ωB97M-V//ωB97X-D3(BJ) predicts that the gas-phase ion-pair dissociation e⁻ + AgCl(PH3) → Ag(PH3)⁺ + Cl⁻ + e⁻ (remark: not checked against measurements) has an E_th (thermochemical, 0 K) of 6.46 eV.

CCSD(T)//ωB97X-D3(BJ) predicts that the reaction GeFCl2(g) + e⁻ → GeCl2⁻(g) + F(g) (remark: not checked against measurements) has an E_th (thermochemical, 0 K) of 1.74 eV.

PBE0-D3(BJ)//ωB97X-D3(BJ) predicts that the gas-phase dissociative ionization e⁻ + Al(C5Me5)Me → Al(C5Me5)⁺ + CH3 + 2 e⁻ (remark: not checked against measurements) has an E_th (thermochemical, 0 K) of 8.06 eV.

r²SCAN-D4//ωB97X-D3(BJ) gives dissociative electron attachment to gas-phase SnCl3(OH) forming OH⁻ and SnCl3 (remark: not checked against measurements) an E_th (thermochemical, 0 K) of 1.82 eV.

PBE0-D3(BJ)//ωB97X-D3(BJ) predicts that the gas-phase DEA reaction PH2Br + e⁻ → PH2 + Br⁻ (remark: not checked against measurements) has an E_th (thermochemical, 0 K) of -0.52 eV.

PBE0-D3(BJ)//ωB97X-D3(BJ) predicts that the reaction SnH2(PH3)(g) + e⁻ → SnH2(g) + PH3⁺(g) + 2e⁻ (remark: not checked against measurements) has an E_th (thermochemical, 0 K) of 10.44 eV.

PBE0-D3(BJ)//ωB97X-D3(BJ) gives the gas-phase dissociative electron attachment e⁻ + AlBr3(SMe2) → AlBr2(SMe2) + Br⁻ (remark: not checked against measurements) an E_th (thermochemical, 0 K) of 1.13 eV.

B2GP-PLYP-D3(BJ)//ωB97X-D3(BJ) gives the gas-phase dissociative electron attachment e⁻ + Ti(C5Me5)(OMe)3 → Ti(OMe)3 + C5Me5⁻ (remark: not checked against measurements) an E_th (thermochemical, 0 K) of 1.97 eV.

PBE0-D3(BJ)//ωB97X-D3(BJ) predicts that the gas-phase dissociative electron attachment e⁻ + Mo(Me-amd) → Mo⁻ + Me-amd (Me-amd: N,N'-dimethylacetamidinato) (remark: not checked against measurements) has an E_th (thermochemical, 0 K) of 2.21 eV.

B2GP-PLYP-D3(BJ)//ωB97X-D3(BJ) gives the gas-phase dissociative electron attachment e⁻ + PO(OMe)2 → P(OMe)2 + O⁻ (remark: not checked against measurements) an E_th (thermochemical, 0 K) of 3.97 eV.

CCSD(T)//ωB97X-D3(BJ) predicts that the gas-phase dissociative electron attachment e⁻ + SbH2(OEt) → SbH(OEt)⁻ + H (remark: not checked against measurements) has an E_th (thermochemical, 0 K) of 1.48 eV.

PBE0-D3(BJ)//ωB97X-D3(BJ) gives the gas-phase dissociative ionization e⁻ + SiH2(NHtBu) → SiH(NHtBu) + H⁺ + 2 e⁻ (remark: not checked against measurements) an E_th (thermochemical, 0 K) of 15.84 eV.

r²SCAN-D4//ωB97X-D3(BJ) gives the reaction OsO3F2(g) + e⁻ → OsO2F2⁻(g) + O(g) (remark: not checked against measurements) an E_th (thermochemical, 0 K) of 1.19 eV.

CCSD(T)//ωB97X-D3(BJ) predicts that MoO2⁺ formation from gas-phase MoO2F (e⁻ + MoO2F → MoO2⁺ + F + 2e⁻) (remark: not checked against measurements; some of this molecule's thresholds have a large triples correction) has an E_th (thermochemical, 0 K) of 14.37 eV.

CCSD(T)//ωB97X-D3(BJ) gives the gas-phase dissociative electron attachment e⁻ + InHMe → InMe + H⁻ (remark: not checked against measurements) an E_th (thermochemical, 0 K) of 0.60 eV.

ωB97M-V//ωB97X-D3(BJ) predicts that the gas-phase dissociative electron attachment e⁻ + MeOH → CH3⁻ + OH (parent molecule: methanol) (remark: not checked against measurements) has an E_th (thermochemical, 0 K) of 3.84 eV.

B2GP-PLYP-D3(BJ)//ωB97X-D3(BJ) gives the gas-phase ion-pair formation e⁻ + NbMe2 → NbMe⁺ + CH3⁻ + e⁻ (remark: not checked against measurements) an E_th (thermochemical, 0 K) of 9.49 eV.

ωB97M-V//ωB97X-D3(BJ) predicts that the gas-phase ion-pair formation e⁻ + HfEt(NMe2) → Hf(NMe2)⁺ + C2H5⁻ + e⁻ (remark: not checked against measurements; the spin-orbit correction may lower a closed shell slightly too much) has an E_th (thermochemical, 0 K) of 8.91 eV.

r²SCAN-D4//ωB97X-D3(BJ) gives the gas-phase ion-pair dissociation e⁻ + AsH2(OH) → AsH(OH)⁺ + H⁻ + e⁻ (remark: not checked against measurements) an E_th (thermochemical, 0 K) of 10.61 eV.

r²SCAN-D4//ωB97X-D3(BJ) gives the gas-phase dissociative ionization e⁻ + IrCp(C2H4)(CO) → IrCp(CO)⁺ + C2H4 + 2 e⁻ (remark: not checked against measurements) an E_th (thermochemical, 0 K) of 9.71 eV.

r²SCAN-D4//ωB97X-D3(BJ) predicts that the gas-phase dissociative ionization e⁻ + SiF2(OMe) → SiF(OMe) + F⁺ + 2 e⁻ (remark: not checked against measurements) has an E_th (thermochemical, 0 K) of 22.28 eV.

CCSD(T)//ωB97X-D3(BJ) predicts that the gas-phase DEA reaction SiH2(NiPr2) + e⁻ → SiH(NiPr2) + H⁻ (remark: not checked against measurements) has an E_th (thermochemical, 0 K) of 1.37 eV.

ωB97M-V//ωB97X-D3(BJ) predicts that Ga(NH2)2⁺ formation from gas-phase GaCl(NH2)2 (e⁻ + GaCl(NH2)2 → Ga(NH2)2⁺ + Cl + 2e⁻) (remark: not checked against measurements) has an E_th (thermochemical, 0 K) of 11.16 eV.

PBE0-D3(BJ)//ωB97X-D3(BJ) predicts that the gas-phase ion-pair formation e⁻ + WOCl4(NCMe) → WOCl4⁻ + MeCN⁺ + e⁻ (NCMe: acetonitrile) (remark: not checked against measurements) has an E_th (thermochemical, 0 K) of 8.90 eV.